Relaxed structures from a DFT study of In at the Σ5 (210)[001] symmetric tilt grain boundary in fcc Ir

They can include metastable forms and reference structures, such as a clean host or a free molecule. Learned potentials proposed many of the starting structures, and made any amorphous part.

A periodic cell (InIr149), relaxed in r2SCAN with the first 25 atoms held:
150
Lattice="9.6125 4.2988 0 0 8.5976 0 0 0 26.6006" pbc="T T T"
Ir 0 0.479 1.174
Ir 1.923 4.778 1.174
Ir 5.767 4.778 1.174
Ir 3.845 9.077 1.174
Ir 7.69 9.077 1.174
Ir 0 3.017 1.84
Ir 3.845 3.017 1.84
Ir 1.923 7.316 1.84
Ir 5.767 7.316 1.84
Ir 7.69 11.615 1.84
Ir 0 2.996 24.702
Ir 3.845 2.996 24.702
Ir 1.923 7.295 24.702
Ir 5.767 7.295 24.702
Ir 7.69 11.594 24.702
Ir 0 0.45 25.368
Ir 1.923 4.749 25.368
Ir 5.767 4.749 25.368
Ir 3.845 9.048 25.368
Ir 7.69 9.048 25.368
Ir 1.922 2.208 26.577
Ir 0 6.507 26.577
Ir 3.845 6.507 26.577
Ir 7.69 6.507 26.577
Ir 5.767 10.806 26.577
Ir 1.922 1.298 2.745
Ir 0 5.597 2.745
Ir 3.845 5.598 2.746
Ir 7.69 5.597 2.745
Ir 5.768 9.896 2.746
Ir 1.922 3.855 3.641
Ir 5.767 3.855 3.641
Ir 0 8.154 3.641
Ir 3.845 8.154 3.641
Ir 7.69 8.153 3.641
Ir 0 2.154 4.449
Ir 3.845 2.154 4.446
Ir 1.922 6.452 4.449
Ir 5.767 6.452 4.449
Ir 7.689 10.751 4.449
Ir 3.844 4.727 5.322
Ir 7.69 4.728 5.32
Ir 1.922 9.025 5.322
Ir 5.767 9.026 5.322
Ir 9.611 9.026 5.32
Ir 1.922 3.01 6.224
Ir 5.768 3.01 6.224
Ir -0.001 7.309 6.224
Ir 3.845 7.308 6.224
Ir 7.69 7.309 6.224
Ir 1.922 5.6 7.002
Ir 5.767 5.6 7.002
Ir 9.611 5.6 7.004
Ir 3.845 9.899 7
Ir 7.69 9.898 7.003
Ir 0 3.882 7.906
Ir 3.845 3.881 7.905
Ir 7.69 3.882 7.906
Ir 1.924 8.182 7.905
Ir 5.766 8.182 7.905
Ir 1.924 2.157 8.779
Ir -0.001 6.456 8.777
Ir 3.844 6.454 8.78
Ir 7.689 6.455 8.777
Ir 5.765 10.754 8.779
Ir 0.001 0.456 9.586
Ir 1.922 4.755 9.585
Ir 5.766 4.755 9.585
Ir 3.845 9.05 9.59
Ir 7.688 9.053 9.586
Ir 0.002 3.008 10.478
Ir 3.844 3.017 10.483
Ir 1.921 7.31 10.479
Ir 5.768 7.31 10.479
Ir 7.687 11.606 10.479
Ir 1.922 1.293 11.395
Ir 0 5.588 11.387
Ir 3.844 5.598 11.393
Ir 7.689 5.588 11.387
Ir 5.766 9.891 11.395
Ir 3.844 8.145 12.045
Ir 7.693 8.122 12.05
Ir 9.608 12.42 12.05
Ir 1.92 3.836 12.055
Ir 5.769 3.835 12.055
Ir 9.602 6.394 13.225
Ir 7.701 10.694 13.224
Ir 3.845 2.101 13.268
Ir 1.909 6.381 13.259
Ir 5.782 6.381 13.26
Ir 3.846 8.129 14.44
Ir 1.908 3.851 14.465
Ir 5.784 3.85 14.465
Ir 7.701 8.146 14.457
Ir 9.604 12.446 14.457
Ir 1.886 1.313 15.079
Ir 3.846 5.616 15.13
Ir 7.71 5.592 15.123
Ir 5.805 9.91 15.078
Ir 9.594 9.891 15.123
Ir 3.845 3.063 16.018
Ir 1.9 7.282 16.014
Ir 5.791 7.282 16.015
Ir 9.607 7.32 16.049
Ir 7.696 11.619 16.049
Ir 0.018 0.457 16.941
Ir 1.916 4.753 16.945
Ir 5.775 4.753 16.945
In 3.846 9.077 16.949
Ir 7.673 9.054 16.941
Ir 1.878 2.186 17.765
Ir 3.845 6.408 17.766
Ir 7.694 6.458 17.751
Ir 5.813 10.784 17.765
Ir 9.61 10.757 17.75
Ir 3.846 3.849 18.625
Ir 7.706 3.898 18.635
Ir 9.598 8.197 18.636
Ir 1.889 8.153 18.652
Ir 5.803 8.153 18.651
Ir 0 1.285 19.529
Ir 1.923 5.591 19.534
Ir 5.767 5.59 19.533
Ir 7.69 9.883 19.529
Ir 3.845 9.911 19.569
Ir 1.918 3.002 20.313
Ir 5.774 3.001 20.314
Ir 3.846 7.304 20.299
Ir 7.704 7.291 20.329
Ir 9.6 11.59 20.329
Ir 0.002 4.714 21.223
Ir 3.845 4.715 21.218
Ir 7.688 4.714 21.223
Ir 1.924 9.011 21.217
Ir 5.766 9.01 21.217
Ir 3.845 2.143 22.112
Ir 1.925 6.436 22.091
Ir 5.766 6.436 22.091
Ir 9.611 6.436 22.083
Ir 7.693 10.735 22.083
Ir 1.921 3.837 22.898
Ir 5.769 3.836 22.898
Ir 0.002 8.135 22.902
Ir 3.845 8.137 22.895
Ir 7.69 8.135 22.902
Ir 1.919 1.278 23.795
Ir 3.845 5.579 23.793
Ir 7.691 5.579 23.795
Ir 5.771 9.876 23.795
Ir 9.611 9.878 23.795

A slab (InIr149), relaxed in r2SCAN with the first 25 atoms held:
150
Lattice="9.6125 4.2988 0 0 8.5976 0 0 0 38" pbc="T T F"
Ir 3.841 2.992 17.566
Ir 1.919 7.29 17.566
Ir 5.764 7.291 17.566
Ir 9.609 7.291 17.566
Ir 7.686 11.589 17.566
Ir 1.919 4.738 18.228
Ir 5.764 4.738 18.228
Ir 9.609 4.738 18.228
Ir 3.841 9.037 18.228
Ir 7.686 9.037 18.228
Ir 1.919 2.225 19.44
Ir 3.841 6.523 19.44
Ir 7.686 6.523 19.44
Ir 5.764 10.822 19.44
Ir 9.609 10.822 19.44
Ir 1.919 4.814 20.633
Ir 5.764 4.814 20.633
Ir 9.609 4.814 20.633
Ir 3.841 9.113 20.633
Ir 7.686 9.113 20.633
Ir 3.841 3.043 21.301
Ir 1.919 7.341 21.301
Ir 5.764 7.341 21.301
Ir 9.609 7.341 21.301
Ir 7.686 11.64 21.301
Ir 0.024 2.092 6.53
Ir 1.908 6.404 6.513
Ir 5.783 6.403 6.512
Ir 7.666 10.69 6.53
Ir 0.013 8.125 7.244
Ir 7.675 8.125 7.245
Ir 1.868 3.827 7.279
Ir 5.819 3.826 7.28
Ir 3.845 8.06 7.305
Ir 1.971 1.244 7.987
Ir 3.845 5.472 7.961
Ir 7.692 5.523 7.998
Ir 5.715 9.842 7.984
Ir 9.608 9.821 7.997
Ir 3.843 2.986 8.868
Ir 1.92 7.3 8.937
Ir 5.768 7.3 8.937
Ir 9.591 7.289 8.932
Ir 7.71 11.588 8.932
Ir 0.005 0.422 9.807
Ir 1.928 4.716 9.806
Ir 5.759 4.716 9.807
Ir 3.843 9.037 9.781
Ir 7.681 9.02 9.808
Ir 1.928 2.122 10.6
Ir 3.843 6.415 10.616
Ir 7.692 6.42 10.622
Ir 5.759 10.719 10.599
Ir 9.607 10.72 10.622
Ir 3.843 3.841 11.497
Ir 7.697 3.847 11.483
Ir 1.923 8.139 11.491
Ir 5.763 8.139 11.491
Ir 9.601 8.146 11.483
Ir 0 1.261 12.375
Ir 1.915 5.553 12.363
Ir 5.769 5.554 12.364
Ir 3.842 9.859 12.366
Ir 7.684 9.858 12.374
Ir 1.915 2.97 13.165
Ir 5.77 2.969 13.165
Ir 0 7.268 13.176
Ir 3.843 7.271 13.171
Ir 7.685 7.269 13.176
Ir 3.842 4.688 14.065
Ir 7.687 4.695 14.086
Ir 1.92 8.996 14.085
Ir 5.765 8.996 14.085
Ir 9.61 8.994 14.086
Ir 3.842 2.113 14.945
Ir 1.919 6.414 14.942
Ir 5.765 6.415 14.942
Ir 9.609 6.415 14.941
Ir 7.687 10.714 14.941
Ir 1.921 3.819 15.749
Ir 5.763 3.819 15.75
Ir 3.843 8.112 15.75
Ir 7.686 8.115 15.753
Ir 9.611 12.414 15.753
Ir 3.841 5.565 16.645
Ir 1.919 1.272 16.656
Ir 7.686 5.568 16.655
Ir 5.763 9.87 16.656
Ir 9.609 9.867 16.655
Ir 1.919 1.322 22.218
Ir 3.841 5.623 22.214
Ir 7.686 5.622 22.217
Ir 5.763 9.919 22.218
Ir 9.609 9.921 22.216
Ir 1.92 3.885 23.096
Ir 5.764 3.884 23.096
Ir 3.842 8.186 23.096
Ir 7.689 8.183 23.099
Ir 9.608 12.483 23.099
Ir 3.841 2.18 23.916
Ir 1.92 6.481 23.916
Ir 5.762 6.481 23.916
Ir 9.607 6.481 23.913
Ir 7.688 10.779 23.913
Ir -0.001 4.752 24.797
Ir 3.843 4.753 24.797
Ir 7.685 4.752 24.797
Ir 1.918 9.052 24.799
Ir 5.767 9.052 24.799
Ir 1.918 3.036 25.668
Ir 5.765 3.037 25.669
Ir 3.841 7.338 25.675
Ir 7.691 7.338 25.675
Ir 9.605 11.637 25.675
Ir 1.921 5.636 26.49
Ir 5.764 5.636 26.491
Ir 9.607 5.629 26.5
Ir 3.842 9.925 26.496
Ir 7.69 9.927 26.5
Ir 0.005 3.908 27.383
Ir 3.842 3.916 27.357
Ir 7.68 3.909 27.382
Ir 1.917 8.209 27.383
Ir 5.767 8.209 27.383
Ir 1.923 2.206 28.22
Ir 0 6.507 28.218
Ir 3.844 6.505 28.224
Ir 7.687 6.507 28.218
Ir 5.764 10.804 28.22
Ir 1.924 4.793 29.071
Ir 5.76 4.793 29.071
Ir 9.601 4.788 29.065
Ir 3.842 9.08 29.068
Ir 7.695 9.087 29.065
Ir 3.844 3.046 29.933
Ir 0.011 3.015 30.01
Ir 1.918 7.315 30.021
Ir 5.77 7.315 30.022
Ir 7.677 11.613 30.01
Ir 1.896 1.297 30.77
Ir 0.002 5.604 30.767
Ir 3.844 5.631 30.762
Ir 7.686 5.604 30.767
Ir 5.792 9.895 30.769
Ir 1.933 3.89 31.533
Ir 5.756 3.89 31.533
Ir 3.844 8.175 31.535
Ir 7.712 8.172 31.5
Ir 9.59 12.47 31.501
In 3.844 2.137 32.664

A slab (InIr149), relaxed in r2SCAN with the first 25 atoms held:
150
Lattice="9.6125 4.2988 0 0 8.5976 0 0 0 38" pbc="T T F"
Ir 3.841 2.992 17.566
Ir 1.919 7.29 17.566
Ir 5.764 7.291 17.566
Ir 9.609 7.291 17.566
Ir 7.686 11.589 17.566
Ir 1.919 4.738 18.228
Ir 5.764 4.738 18.228
Ir 9.609 4.738 18.228
Ir 3.841 9.037 18.228
Ir 7.686 9.037 18.228
Ir 1.919 2.225 19.44
Ir 3.841 6.523 19.44
Ir 7.686 6.523 19.44
Ir 5.764 10.822 19.44
Ir 9.609 10.822 19.44
Ir 1.919 4.814 20.633
Ir 5.764 4.814 20.633
Ir 9.609 4.814 20.633
Ir 3.841 9.113 20.633
Ir 7.686 9.113 20.633
Ir 3.841 3.043 21.301
Ir 1.919 7.341 21.301
Ir 5.764 7.341 21.301
Ir 9.609 7.341 21.301
Ir 7.686 11.64 21.301
In 3.841 2.121 6.122
Ir 1.896 6.426 6.495
Ir 5.79 6.425 6.494
Ir 9.608 6.401 6.51
Ir 7.691 10.699 6.51
Ir 1.877 3.847 7.235
Ir 5.808 3.847 7.236
Ir 7.688 8.132 7.236
Ir 9.608 12.431 7.236
Ir 3.842 8.086 7.27
Ir 1.928 1.246 8.002
Ir 3.843 5.509 7.957
Ir 7.689 5.539 8.002
Ir 5.755 9.845 8.001
Ir 9.607 9.837 8.002
Ir 3.842 3.017 8.917
Ir 1.916 7.316 8.927
Ir 5.768 7.316 8.926
Ir 9.603 7.302 8.925
Ir 7.694 11.601 8.924
Ir 1.93 4.727 9.792
Ir 5.754 4.727 9.793
Ir 9.609 4.73 9.809
Ir 3.842 9.047 9.779
Ir 7.687 9.029 9.809
Ir 1.926 2.135 10.602
Ir 3.842 6.43 10.604
Ir 7.689 6.431 10.62
Ir 5.757 10.732 10.602
Ir 9.607 10.731 10.62
Ir 3.841 3.862 11.515
Ir 7.689 3.857 11.478
Ir 1.921 8.152 11.489
Ir 5.761 8.152 11.488
Ir 9.606 8.156 11.478
Ir 1.913 5.567 12.365
Ir 5.769 5.567 12.365
Ir 9.609 5.569 12.372
Ir 3.84 9.87 12.37
Ir 7.685 9.867 12.372
Ir 1.914 2.979 13.168
Ir 5.769 2.978 13.167
Ir 3.842 7.28 13.165
Ir 7.687 7.279 13.173
Ir 9.608 11.578 13.174
Ir 3.842 4.697 14.066
Ir 7.684 4.702 14.085
Ir 1.917 9.004 14.084
Ir 5.765 9.005 14.083
Ir 9.611 9.002 14.084
Ir 3.842 2.12 14.946
Ir 1.919 6.422 14.941
Ir 5.764 6.422 14.941
Ir 9.608 6.421 14.94
Ir 7.687 10.72 14.94
Ir 3.842 8.118 15.75
Ir 1.92 3.824 15.751
Ir 5.763 3.824 15.752
Ir 7.688 8.121 15.751
Ir 9.608 12.419 15.752
Ir 3.841 5.568 16.646
Ir 1.919 1.275 16.656
Ir 7.685 5.572 16.657
Ir 5.763 9.873 16.656
Ir 9.608 9.871 16.657
Ir 1.919 1.323 22.218
Ir 3.841 5.622 22.217
Ir 7.686 5.622 22.218
Ir 5.763 9.921 22.218
Ir 9.608 9.92 22.218
Ir 1.919 3.885 23.099
Ir 5.765 3.885 23.099
Ir 3.842 8.184 23.098
Ir 7.687 8.184 23.098
Ir 9.61 12.483 23.098
Ir 3.841 2.183 23.915
Ir 1.918 6.482 23.915
Ir 5.763 6.481 23.915
Ir 9.608 6.481 23.915
Ir 7.686 10.78 23.915
Ir 3.842 4.753 24.799
Ir 7.687 4.753 24.799
Ir 1.92 9.052 24.799
Ir 5.765 9.052 24.799
Ir 9.61 9.052 24.799
Ir 1.919 3.039 25.674
Ir 5.764 3.039 25.674
Ir 3.841 7.338 25.674
Ir 7.686 7.338 25.674
Ir 9.608 11.637 25.674
Ir 1.92 5.632 26.499
Ir 5.764 5.632 26.499
Ir 9.61 5.631 26.5
Ir 3.842 9.93 26.499
Ir 7.687 9.93 26.5
Ir 3.842 3.908 27.383
Ir 7.687 3.908 27.383
Ir 1.919 8.207 27.383
Ir 5.764 8.207 27.383
Ir 9.609 8.207 27.383
Ir 1.921 2.209 28.217
Ir 3.843 6.508 28.217
Ir 7.688 6.508 28.217
Ir 5.766 10.807 28.217
Ir 9.61 10.807 28.217
Ir 1.919 4.793 29.07
Ir 5.764 4.793 29.07
Ir 9.609 4.793 29.07
Ir 3.842 9.091 29.07
Ir 7.686 9.091 29.07
Ir -0.001 3.011 30.013
Ir 3.844 3.011 30.013
Ir 1.921 7.31 30.013
Ir 5.766 7.309 30.013
Ir 7.689 11.608 30.013
Ir 1.921 1.309 30.766
Ir 3.843 5.608 30.766
Ir 7.688 5.608 30.766
Ir 5.766 9.906 30.766
Ir 9.611 9.906 30.766
Ir 1.922 3.893 31.502
Ir 5.767 3.893 31.502
Ir 0 8.192 31.502
Ir 3.845 8.192 31.502
Ir 7.689 8.191 31.502
